Computed values

Formula, Space group, Case, Theory, Largest displacement of a host atom [Å]
CaBi2ZrO6, "R3, rhombohedral", "Ca_{i}⁰, 30-atom cell", HSE, 1.359